formula & space group & system & theory & remark & result \\
\hline
NaCaBr3 & Pm-3m & - & TPSS & - & directionally averaged hole effective mass (harmonic mean) 1.433 m_0 \\
tetragonal LaOBiS$_2$ & P4/nmm, no. 129 & +0.75% axial strain in the [110] direction & PBE+rVV10L & doubtful & directionally averaged hole effective mass (harmonic mean) 1.643 m_0 \\
rhombohedral GeSi$_2$N$_4$ & R3m, no. 160 & external pressure of 16 GPa & DFT-LDA & - & directionally averaged hole effective mass (harmonic mean) 0.856 m_0 \\
orthorhombic PbSc$_2$S$_4$ & Pnma, no. 62 & (001)-plane biaxial strain: +2.4% & DFT (PBEsol) & - & directionally averaged hole effective mass (harmonic mean) 0.616 m_0; strain energy per atom 8.101 meV per atom; average in-plane normal stress (+ tensile, − compressive) 2.553 GPa \\
Ba2TiPbO6 & Amm2 & - & DFT (PBEsol) & - & directionally averaged hole effective mass (harmonic mean) 1.221 m_0 \\
tetragonal SnTiPbSrO$_6$ & P4mm, no. 99 & in the BaSrTiSnO$_6$ lattice & DFT (PBEsol) & doubtful & directionally averaged hole effective mass (harmonic mean) 1.450 m_0 \\
rhombohedral Bi$_6$PbSe$_{10}$ & R$\bar{3}$m, no. 166 & - & PBE+D3(BJ) & doubtful: the gap is so narrow that the bands may be inverted & directionally averaged hole effective mass (harmonic mean) 0.126 m_0 \\
CsBi & P21/c & - & DFT (PBE) & - & directionally averaged hole effective mass (harmonic mean) 0.525 m_0 \\
cubic SnCaO$_3$ & - & - & DFT (PBEsol) & doubtful & directionally averaged hole effective mass (harmonic mean) 0.990 m_0 \\
orthorhombic MgSiO$_3$ & Ibam, no. 72 & - & DFT (PBE) & - & directionally averaged hole effective mass (harmonic mean) 2.220 m_0 \\
hexagonal ordered W$_{0.5}$Mo$_{0.5}$S$_2$ & P$\bar{6}$m2, no. 187 & - & rev-vdW-DF2 & doubtful & directionally averaged hole effective mass (harmonic mean) 0.732 m_0 \\
rhombohedral GaAl$_2$InS$_6$ & R3, no. 146 & - & revPBE & - & directionally averaged hole effective mass (harmonic mean) 0.639 m_0 \\
scheelite ZrGeO$_4$ & - & +2.25% [001] uniaxial strain, lateral dimensions fixed & GLLB-SC & doubtful & directionally averaged hole effective mass (harmonic mean) 1.602 m_0 \\
Cu2WS4 & - & sheet, +2% uniaxial strain in its plane, at right angles to a shortest lattice vector & DFT (PBEsol) & - & directionally averaged hole effective mass (harmonic mean) 0.556 m_0; strain energy per atom 2.739 meV per atom; 2D uniaxial stress σ (positive in tension) 1.116 N/m \\
orthorhombic Ti$_2$AlLiO$_6$ & Pmm2, no. 25 & - & DFT (PBE) & doubtful & directionally averaged hole effective mass (harmonic mean) 3.593 m_0 \\
rhombohedral Sn$_2$NiPtHf$_2$ & R3m, no. 160 & - & DFT (PBE) & - & directionally averaged hole effective mass (harmonic mean) 0.494 m_0 \\